According to r²SCAN, SnY (space group Pnma) has a nearest neighbours (Sn–Sn) of 2.97 Å and a nearest neighbours (Y–Sn) of 3.09 Å.